DFT results

monoclinic Sr₂Rh₂As (space group C2/c) was studied in DFT (r2SCAN), where its distance between the nearest rhodium and arsenic atoms equals 2.48 Å and its distance between the nearest strontium and rhodium atoms equals 3.08 Å.

Within DFT (r2SCAN), hexagonal LaMgNi (space group P-62m) is found to have a distance between the nearest magnesium and nickel atoms of 2.65 Å and a distance between the nearest lanthanum and nickel atoms of 3.02 Å.

Within r²SCAN+rVV10, rhombohedral K₄Ac₃PuTe₈ (space group R-3m) is found to have a distance between the nearest plutonium and tellurium atoms of 3.21 Å, a distance between the nearest actinium and tellurium atoms of 3.32 Å and a distance between the nearest potassium and tellurium atoms of 3.51 Å.

Within r²SCAN+U, LiCuCrF6 (space group C2/c) is found to have a distance between the nearest chromium and fluorine atoms of 1.88 Å, a distance between the nearest lithium and fluorine atoms of 1.90 Å and a distance between the nearest copper and fluorine atoms of 1.94 Å.

La4Pt2Au3 (space group P-3m1) was studied in DFT (r2SCAN), where its nearest-neighbour Au–Au distance equals 2.86 Å, its distance between the nearest lanthanum and platinum atoms equals 2.97 Å and its distance between the nearest lanthanum and gold atoms equals 3.11 Å.

LaB (space group Cmcm) was studied in r²SCAN+rVV10, where its nearest-neighbour B–B distance equals 1.68 Å and its distance between the nearest lanthanum and boron atoms equals 2.77 Å.

Within r²SCAN+rVV10, triclinic C₁₂H₁₅ClN₂O₅ (space group P-1) is found to have a distance between the nearest hydrogen and oxygen atoms of 0.97 Å, a distance between the nearest hydrogen and nitrogen atoms of 1.01 Å, a distance between the nearest carbon and hydrogen atoms of 1.08 Å, a distance between the nearest carbon and oxygen atoms of 1.26 Å, a distance between the nearest carbon and nitrogen atoms of 1.33 Å and a nearest-neighbour C–C distance of 1.36 Å.

Ba2MgGa4Al3 (space group P-4m2) was studied in DFT (r2SCAN), where its distance between the nearest gallium and aluminum atoms equals 2.65 Å, its distance between the nearest magnesium and gallium atoms equals 2.75 Å and its distance between the nearest barium and aluminum atoms equals 3.48 Å.

orthorhombic GaSI (space group Pca2₁) was studied in r²SCAN+rVV10, where its distance between the nearest gallium and sulfur atoms equals 2.30 Å and its distance between the nearest gallium and iodine atoms equals 2.48 Å.

Within DFT (r2SCAN), tetragonal BaSr₄Cu₂N₄ (space group P4/ncc) is found to have a distance between the nearest copper and nitrogen atoms of 1.85 Å, a distance between the nearest strontium and nitrogen atoms of 2.55 Å and a distance between the nearest barium and nitrogen atoms of 2.94 Å.

orthorhombic La₂Cu₂Sn₃ (space group Cmcm) was studied in DFT (r2SCAN), where its nearest-neighbour Cu–Cu distance equals 2.59 Å, its distance between the nearest copper and tin atoms equals 2.64 Å, its distance between the nearest lanthanum and copper atoms equals 3.12 Å and its distance between the nearest lanthanum and tin atoms equals 3.26 Å.

tetragonal BaCa₄Ag₅ (space group P4/mmm) was studied in DFT (r2SCAN), where its distance between the nearest calcium and silver atoms equals 3.14 Å and its distance between the nearest barium and silver atoms equals 3.53 Å.